With r2SCAN-D4//ωB97X-D3(BJ), we obtain for AlBr₂⁻ formation by electron attachment to gas-phase AlFBr₂ with loss of a neutral fluorine atom (remark: not checked against measurements) a 0 K thermochemical threshold energy of 4.15 eV.
With r²SCAN, we obtain for an O atom (bonded to 2 In and 1 Zn; 3.79 Å from the defect) at an O vacancy holding one H (charge -1; as H on metal; the missing O was bonded to 1 In and 2 Zn; nearest metals Zn at 1.9 Å, Zn at 2.3 Å, Zn at 2.9 Å, In at 2.9 Å and Zn at 3.3 Å) in non-crystalline In–Ga–Zn oxide with [In]:[Ga]:[Zn] = 1:1:2 (remark: such values missed their lab check; a learned potential made the glass; it may ionize in a larger cell; metals trap two of the electrons, and in HSE06 such forms are almost never as stable as charge +1; includes a lasting rearrangement of the glass) a C_Q (e²qQ/h) of ¹⁷O of -4.69 MHz and a quadrupolar asymmetry of 0.89.
Calculations on N at the Cu(111)/α-quartz SiO₂(0001) coincidence interface with O-terminated SiO₂ (A = 0.66 nm² per solute, coincidence lattice of 4:1 surface meshes, azimuthal rotation 0°, SiO₂ strained by 2.8% and 2.8%) with GGA-PBEsol (remark: not checked against measurements; an idealized interface, with no sites tried inside the SiO2) yield a segregation energy at the most stable site, relative to an interstitial site in bulk Cu (negative = favorable segregation) of -0.40 eV.
With ωB97M-V with measured sublimation enthalpies, we obtain for the reaction Rh(CH2CHCH2)(CO)2(g) + 3/2 HCOOH(g) → Rh(s) + 3/2 CO2(g) + 3/2 C2H2(g) + 2 CO(g) + 5/2 H2(g) (remark: this method missed its lab check) a reaction enthalpy at 298 K of 2.95 eV.